Calculated properties

Formula; Space group; Case; Method; Remark; Result
Lu-doped monoclinic Hf₀.₅Zr₀.₅O₂ (P21/c) with Lu on 6.25% of cation sites and charge-compensating vacancies on 1.56% of O sites; -; Hf₁₅Zr₁₅Lu₂O₆₃ SQS supercell, one configuration, matched to the polar phase's (111) plane at 0% biaxial strain, own lowest-energy orientation; DFT (r2SCAN); "not checked against measurements; the monoclinic phase is strongly distorted"; "mean static dielectric constant at fixed strain 25.6; clamped out-of-plane static permittivity, long axis ≈55° and twofold axis ≈55° from the film normal, normal within its acute angle 22.5; ⟨ε∞⟩ 4.63; minimum principal static dielectric constant (clamped, constant strain) 16.7; median principal value of the static relative permittivity tensor, constant strain 24.2; maximum principal static dielectric constant, strain-clamped 36.1"
Mn + Cs system (two neutral atoms in free space); -; lowest state found, referenced to the free atoms; scalar-relativistic MP2; "not checked against measurements; less sure, as one determinant describes the pair poorly"; "interatomic potential at 1.8 Å 6.975 eV; interatomic potential at 2 Å 5.234 eV; interatomic potential at 2.2 Å 3.086 eV; interatomic potential at 2.4 Å 2.076 eV; interatomic potential at 2.6 Å 1.604 eV"
reaction Ni(CO)4* → Ni(CO)3* + CO* on Al/Ni-terminated NiAl(110) precovered with 4.3 C2H5 per nm²; -; lateral cell area: 0.94 nm²; harmonic transition-state theory on r2SCAN+rVV10//rev-vdW-DF2; "the same calculation in rev-vdW-DF2 missed its lab check on clean surfaces' barriers; the layer rearranges into a higher form than its reference, and a lower one may exist; may be too fast, as any rise to the separated fragments isn't counted"; "log10(k1/s⁻¹), forward step, T = 200 °C 7.3; log10(k1/s⁻¹), forward step, T = 300 °C 7.8; log10(k1/s⁻¹), forward step, T = 400 °C 8.2; log10 of the reactive sticking coefficient at 300 °C, neglecting site blocking by the layer -3.6"
Si3Ge (P-4m2) with Al on 4.17% of the Si sites (1.5×10²¹ cm⁻³); -; ordered alloy, periodic array of neutral dopants, site beside 2 Si and 2 Ge, at the undoped r2SCAN lattice, site symmetry mm2, no spin-orbit coupling; TASK on r2SCAN geometries; "the same calculation in HSE06 missed its lab check; another form is close in energy, and other methods may prefer it"; "rigid-band optical mass of the undoped host at the same hole density 0.344 m₀; bare plasma energy for the same number of holes in the rigid bands of the undoped host 2.46 eV"
otherwise hydrogen-terminated 4H-SiC(0001) surface with steps one bilayer high; -; "reaction SiH2Cl* + H* → SiH2* + HCl(g) (elimination from an adsorbed fragment; the group's Cl leaves with the other site's H) at an atom of a step's edge and the lower terrace's nearest (C-SiH2Cl and Si-H), lateral cell area of 2.62 nm²"; transition-state theory on rev-vdW-DF2//r2SCAN+rVV10; "not checked against measurements; the reference surface relaxed to a lower form"; "common logarithm of the reaction rate constant over the barrier (s⁻¹) at T = 1100 °C 5.8; common logarithm of the reaction rate constant over the barrier (s⁻¹) at T = 1350 °C 7.0; common logarithm of the reaction rate constant over the barrier (s⁻¹) at T = 1600 °C 7.9"
polar o-Hf₀.₅Zr₀.₅O₂ with 6.25% of the cations replaced by Y and 1.56% of the O sites left vacant as compensation; -; Hf₁₅Zr₁₅Y₂O₆₃ SQS supercell, one configuration, matched to the polar phase's (001) plane at +3% biaxial strain, own lowest-energy orientation; r2SCAN+rVV10; -; "average Bader charge of Y 2.25 e; average Bader charge of Hf 2.73 e; average Bader charge of Zr 2.69 e; average Bader charge of O -1.36 e"
a-Si₃N₄ slab terminated by NH₂ (4.3 nm⁻²) and NH (4.3 nm⁻²); -; "reaction N-H* + Hf(OtBu)4 → N-Hf(OtBu)3* + tBuOH (Hf(OtBu)4 = tetrakis(tert-butoxo)hafnium) at a full inhibitor layer of acetic acid (bound by AcOH + NH2* → C2H3O2* + NH3; 4.3 per nm²), less one molecule per cell,, slab cell with a surface area of 1.16 nm²"; r2SCAN+rVV10; "one patch of a glass that a learned potential made; the slab has a lower form"; "atoms-in-molecules (AIM) charge of the reacting N atom at the transition state -2.24 e; atoms-in-molecules (AIM) charge of the reacting H atom at the transition state 0.63 e; atoms-in-molecules (AIM) charge of the reacting Hf atom at the transition state 2.64 e; atoms-in-molecules (AIM) charge of the reacting O atom at the transition state -1.24 e"
scandium trialuminide; Pm3̄m, cubic; one P atom captured by the Sc monovacancy; r2SCAN+rVV10 on rescaled r2SCAN geometries; not checked against measurements; "log₁₀ cv for 50% P trapping at 100 °C (cv in vacancies per host atom) -19.5; log₁₀ cv for 50% P trapping at 400 °C (cv in vacancies per host atom) -11.1; log₁₀ cv for 50% P trapping at 800 °C (cv in vacancies per host atom) -7.3"
(110) surface of niobium carrying 3.3 Br per nm² on the terrace; -; etch step *NbBr2 + *Br → NbBr3(g) (the Nb is an adatom, and takes Br from the terrace), A = 1.23 nm² per surface cell; RPBE//r2SCAN+rVV10; not checked against measurements; "E_act 0.40 eV; reverse barrier height referenced to the adsorbed products 0.18 eV"
thermal ALD of NiSi on Ni/Si-terminated NiSi(111) from Ni(iPr-dad)2, then SiH3Cl; -; doses: 10 Pa for 2 s then 100 Pa for 10 s, with 5 s purges, iPr-dad: 1,4-diisopropyl-1,4-diazabutadiene; a mean-field microkinetic model on r2SCAN+rVV10//rev-vdW-DF2 (worse than guessing on published processes); "this model missed its lab check; growth from the precursor alone may be false; the model has no sink for the precursor's carbon, so any that stays limits growth; no growth of NiSi, with solid Si3N4 favoured; that may be false, as this functional puts deposition too far uphill; not yet steady"; "net Ni deposition per ALD cycle at 100 °C 0.00 atoms/nm²; net Si deposition per ALD cycle at 100 °C 0.018 atoms/nm²; net Ni deposition per ALD cycle at 300 °C 0.00 atoms/nm²; net Si deposition per ALD cycle at 300 °C 0.00 atoms/nm²"
Ti(N(CH3)2)(NH3) adsorbed on N/Ti-terminated TiN(100); -; -; rev-vdW-DF2; -; "nearest-neighbour Ti_ads–N_surf distance 1.90 Å; nearest-neighbor distance from adsorbate Ti to surface Ti 2.79 Å; nearest-neighbour N_ads–Ti_surf distance 2.30 Å; maximum Ti-N bond length within the adsorbate 2.21 Å; maximum C-N bond length within the adsorbate 1.47 Å"
reaction C₂F₅CH=CH₂(g) + e⁻ → CF₃CFCHCH₂(g) + F⁻(g); -; parent molecule: 3,3,4,4,4-pentafluoro-1-butene; PBE0-D3(BJ)//ωB97X-D3(BJ); not checked against measurements; thermodynamic energy threshold E_thr at 0 K 0.96 eV
Ni(111) with adsorbed BHOC(CH₃)(CHC(CH₃)(O)); -; -; rev-vdW-DF2; -; "net charge of the adsorbed species by Bader analysis -0.56 e; adsorption-induced work function change at a coverage of one adsorbate per 0.85 nm² -0.98 eV; highest harmonic vibrational frequency of the adsorbate 3024 cm-1"
Ni(CO)₄ on unpassivated, bare Cu(111); -; 1.14 intact molecules per nm²; r2SCAN+rVV10; -; "adsorption-induced deformation energy of the surface 0.13 eV; adsorbate deformation energy 1.62 eV; interaction energy between the distorted adsorbate and distorted surface -2.94 eV; nonlocal correlation contribution to the adsorption energy (dispersion) -0.63 eV"
reaction HCHO* → CH2* + O* on Si-terminated ZrSi2(021) (axes c < a < b); -; -; rev-vdW-DF2; not checked against measurements; ΔE_rxn (species adsorbed separately) -1.44 eV
sulfur at the (112̄3)[11̄00] symmetric tilt grain boundary in hcp ruthenium; -; areal solute density 1/0.83 nm⁻²; DFT (PBEsol); only its sign in r2SCAN was checked against measurements; ΔW_sep per solute atom (Rice-Wang), as-cleaved solute site, negative for embrittlement -2.44 eV
lone W atom on free-standing trigonal-prismatic (1H) monolayer MoS₂ with two O replacing the stacked S pair of one column; -; -; rev-vdW-DF2 on r2SCAN+rVV10 geometries; the same calculation in r2SCAN+rVV10 missed its lab check; "transition-state energy relative to the isolated atom, for passage through the sheet -1.59 eV; ΔETS for passing through the sheet (ref. adatom on pristine sheet) 0.55 eV"
gas-phase ion-pair formation e⁻ + InCl2(dmae) → InCl2⁻ + dmae⁺ (rearranged) + e⁻; -; dmae: 2-dimethylaminoethoxo; PBE0-D3(BJ)//ωB97X-D3(BJ); not checked against measurements; thermodynamic energy threshold E_thr at 0 K 5.54 eV
YNi₄P₂; P4₂/mnm, tetragonal; r²SCAN geometry; hybrid DFT (HSE06); -; mean Fermi velocity vF 3.67 ×10⁵ m/s
wurtzite AlN co-doped with Mg (4.17% of cation sites) and Si (4.17% of cation sites); -; zero stress, one Al₄₄Mg₂Si₂N₄₈ special quasirandom structure (SQS), single-domain; r2SCAN+rVV10; -; "clamped-ion contribution to the piezoelectric constant e33 -0.43 C m⁻²; e33^int 1.92 C m⁻²; frozen-ion elastic constant C33 472 GPa"
the reaction Al(CH3)2Cl* → Al(CH3)2* + Cl* on Al-terminated θ-CuAl2(001) precovered with 6.8 CH3 per nm²; -; 1.46 nm² cell; rev-vdW-DF2; "this method puts whole depositions too far uphill; the surface itself rearranges; the layer rearranges into a higher form than its reference, and a lower one may exist"; ΔE_rxn (species adsorbed separately) 0.57 eV
Co/Si-terminated CoSi(100) with one Si atom 0.6 Å below the surface replaced by Al; -; -; BEEF-vdW on rescaled rev-vdW-DF2 geometries; the same calculation in rev-vdW-DF2 missed its lab check on pure metals; E_segr from a like site at 4.4 Å depth to this site (negative if exothermic) 0.02 eV
D022 niobium trialuminide; -; r²SCAN geometry; LAK + Boltzmann transport with a constant mean free path; "the same calculation in r2SCAN missed its lab check; the mean Hall coefficient's sign depends on the scattering that is assumed"; "ordinary RH at 295 K (H ∥ a, low-field limit, negative if electron-like) -1.30 ×10⁻¹⁰ m³/C; ordinary weak-field Hall coefficient at 295 K with the field along the c axis (negative for electron-like carriers) 91.5 ×10⁻¹⁰ m³/C; ordinary Hall coefficient R0 in the weak-field limit at 295 K, averaged over directions (negative for electron-like carriers) 29.6 ×10⁻¹⁰ m³/C"
a 4-layer stack of GaS in AbbA BccB AbbA BccB stacking; -; sites lettered from the bottom, anions in capitals; rev-vdW-DF2 with spin-orbit coupling; not checked against measurements; "valence band edge vs. the vacuum level above the top surface (at 0.10 of the way along Γ→K) -5.925 eV; layer-projected weight of the valence band maximum (VBM) on layer 1 from the bottom 13 %; layer-projected weight of the valence band maximum (VBM) on layer 2 from the bottom 37 %; layer-projected weight of the valence band maximum (VBM) on layer 3 from the bottom 36 %; layer-projected weight of the valence band maximum (VBM) on layer 4 from the bottom 14 %; Γ-valley conduction band edge Ec relative to the vacuum level on the upper side -4.179 eV"
bare amorphous Al2O3; -; "surface Al atom (bonded to 4 O, and to Cl of the adsorbate; 1.0 Å below the adsorbate-free surface's top heavy atom) beside reacted HfCl4 (split into Cl3Hf (on Al and O) and Cl (on Al)), coverage 0.90 per nm²"; r2SCAN on r2SCAN+rVV10 geometries; "one small patch, and a learned potential made the glass; other products may be lower"; "initial-state Bader charge of Al (no core hole) 2.48 e; q_Bader(Al) with the core hole (hole charge included) 2.88 e"
zinc monoxide; P6₃mc, hexagonal; brittle cleavage parallel to the (101̄0) crystallographic plane, wurtzite-type, cleavage plane between layers spaced 1.87 Å apart, exposing zinc and oxygen on each face; DFT (r2SCAN); -; "surface broken bond density Db 11.8 per nm²; P-wave modulus perpendicular to the plane 212 GPa"
gaseous SnH2(NMe2)2; -; -; PBE0-D3(BJ); -; "Sn-H bond length (central atom to ligand) 1.718 Å; Sn-N bond length (central atom to ligand) 2.020 Å; IAO atomic charge at the Sn center 1.07 e; q_Bader(Sn), central atom 1.79 e"
InGaZnO₄ in the amorphous phase; -; "O atom (bonded to 2 In and 1 Zn; 3.45 Å from the defect) at interstitial H (charge +1; as a hydroxyl; nearest metals In at 2.5 Å, In at 2.7 Å, In at 2.7 Å, Ga at 2.7 Å and Ga at 2.8 Å)"; DFT (r2SCAN); "such values missed their lab check; a learned potential made the glass"; "¹⁷O quadrupolar coupling constant C_Q 5.61 MHz; ηQ 0.53"
Ni_6/α-cristobalite SiO₂(101), F coverage 4.9 per nm²; -; lowest-energy 3D or upright configuration; r2SCAN+rVV10; -; "r_min(Ni-Ni) within the cluster 2.27 Å; distance to the nearest surface O atom 2.10 Å; cluster net charge from Bader analysis 0.74 e; net Hirshfeld spin moment of the cluster 5.8 μ_B; metal–support adhesion energy of the whole cluster, with the free cluster held in its adsorbed shape (positive if bound) 1.34 eV"
t-HfO₂ (001) slab in vacuum (P42/nmc, 6 cation layers); -; (a, b, c) = (3.6, 3.6, 5.2) Å for indexing, 2:1 F-for-O exchange on both faces, 2 O replaced per face per 25 Å² cell; r2SCAN+rVV10; "not checked against measurements; it may have no barrier to the lower form; only metastable"; "mean bond length of F bound to 3 cations (inside the film) 2.22 Å; mean Bader charge of F bound to 3 cations (inside the film) -0.79 e"
single Al atom on freestanding single-vacancy (SV) graphene, one C atom removed; -; -; r2SCAN+rVV10; "not checked against measurements; leaving the opening costs more"; through-plane migration barrier across the sheet from the landing site 1.38 eV
Ni (single atom) / free-standing pristine 1L 1H-TaS₂; -; -; r2SCAN+rVV10 on rev-vdW-DF2 geometries; "not checked against measurements; assumes that the spin changes freely; noisy, as this method makes the sheet falsely magnetic"; through-plane migration barrier across the sheet from the landing site 2.83 eV